Calculated properties

| Formula | Space group | System | Theory | ρ(300 K) [μΩ cm] | lab value |
|---|---|---|---|---|---|
| hexagonal NiSe | - | - | r2SCAN | 31.1 | - |
| hcp Mg | P63/mmc | +3% biaxial strain in the (0001) plane | r2SCAN | 4.7 | unstrained Mg (P63/mmc): resistivity 4.46 μΩ cm (298 K, 99.80% pure) |
| NaCl-type LaS | - | P = 2 GPa | r2SCAN | 16.5 | LaS (NaCl type, Fm-3m) at ambient pressure: resistivity 30 μΩ cm |
| IrRhAl2 | P4/mmm | - | r2SCAN | 5.5 | - |